AgAu2InSb2 (space group P-4m2), Li substituting for Ag, 1 in 4 | GAM (remark: doubtful: it includes the strain energy of another functional's geometry) | substitutional energy: -1.03 eV
Ba2InPPb, (010)-oriented slab, approximately 10 Å thick, indexed in the ordered unit cell, with Al on the outermost In sites | HSEsol | ionization potential (IP): 3.34 eV